| crystal | symmetry | theory | atomic volume [A^3/atom] |
|---|---|---|---|
| Cu₂ZnHfS₄ | I4̄2m | SevenNet-0 (machine-learned potential) | 20 |